Calculated properties

## bismuth monophosphide (space group Pnma, orthorhombic), P = 0.5 GPa
hybrid DFT (HSE06) results
remark: doubtful: it includes the strain energy of another functional's geometry
enthalpy relative to the C2/m structure: 77.74 meV/atom

## NbWMo (space group Cmme), at 16 GPa
SCAN results
remark: doubtful: it includes the strain energy of another functional's geometry
enthalpy relative to the C2/m structure: 10.79 meV/atom